crystal & space group & case & theory & result \\
\hline
magnesium pyroarsenate & C2/m, No. 12 & on the lattice of Mg2Ta2O7 & TPSS & photon energy at which the absorption coefficient reaches 10 μm⁻¹ 4.115 eV; reflectivity R(λ = 589 nm) 9.228 %; index of refraction at 589 nm 1.873; extinction coefficient at 589 nm 0.000; index of refraction at 193 nm 1.840; extinction coefficient at 193 nm 0.509 \\
YAlGeO$_{5}$ & Pbam, No. 55 & +4.5% biaxial strain in the (010) plane & PET-OMat-S (machine-learned potential) & average volume per atom 12 Å^3/atom \\